Computed values

With DFT-r2SCAN, we obtain for O8 Ra4 Sr1 U1 [P-1] a mass per unit volume of 7.97 g/cm^3, an energy above the convex hull of competing phases of 15 meV atom⁻¹ and an E_coh of 5.61 eV atom⁻¹.
Calculations on In4 Sr1 [Pnnm] with DFT-r2SCAN yield a mass per unit volume of 5.39 g/cm^3, an energy above the convex hull of competing phases of 122 meV atom⁻¹, an E_coh of 2.57 eV atom⁻¹ and a density of states at the Fermi energy of 0.01 per eV per atom.